DFT results

Compound; Symmetry; System; Functional; Remark; Result
Mn2SiW; P4/mmm, No. 123; germanium-for-silicon substitution (Ge_Si), 1 in 8; r2SCAN; -; "a-axis length 4.035 Å; c-axis length 2.951 Å; avg. dopant–NN distance (8 neighbors) 2.522 Å; change in average atomic volume 0.546 %"
(110) AlFeHfRh surface; F-43m, No. 216; 4.3 Å film; PBEsol+DMFT; -; "maximum dynamically screened moment of a d shell in the paramagnetic state 1.022 Bohr magnetons; maximum instantaneous local moment of a d shell 1.955 Bohr magnetons; mass enhancement factor 2.023"
(100) K2MgSnTe4 surface; I-42m, No. 121; 8.6 Å film; PBEsol; -; electron affinity (EA) 4.1 eV
NaHgF3; R3c; (11-20) surface, 8.8 Å film; PBEsol; -; ionization energy 7.2 eV
Bi2Sb4Se3Te6; Cm, No. 8; atomically thin sheet, 2 layers; rVV10; -; harmonic average of the effective mass of holes over crystal directions 0.254 m₀
FeNiAl2; P4/mmm; -; r2SCAN; -; "a-axis length 2.875 Å; c-axis length 5.601 Å"
AlBaGaSe4; Ama2, No. 40; -; LDA; -; CBM effective mass 0.44 m₀
As2BiSeY4; P2/m, No. 10; neutral interstitial bismuth (Bi_i), 32-atom cell; r2SCAN-L; -; DOS within ~0.4 eV of EF 0.267 states/eV per atom
K4MnCl6 (potassium hexachloromanganate(II)); Im-3m, No. 229; -; PBEsol; -; "calculated width of the largest electronic gap close to EF 2.151 eV; calculated gap between the highest occupied and lowest unoccupied levels 2.151 eV"
Br6Li2Re; P-31m, No. 162; -; rVV10; not the ground state; lowest optical-branch frequency at the BZ center (negative for an imaginary mode) 56.28 cm^-1
YAuSi; Pnma; -; optB88-vdW; -; DOS within ~0.4 eV of EF 0.395 states/eV per atom
AuGaSe2; Pna21; (100) surface, 10.1 Å film; PBEsol; -; electron affinity (EA) 4.7 eV